SevenNet-0 (machine-learned potential) run on W₆Ta (001) surface (C2/m), t_film = 21.1 Å finished: surface energy γ = 3.96 J m⁻²
PET-OMat-S (machine-learned potential) run on Al₂CoRu (110) surface (P4/mmm), t_film = 8.2 Å finished: surface energy γ = 2.09 J m⁻²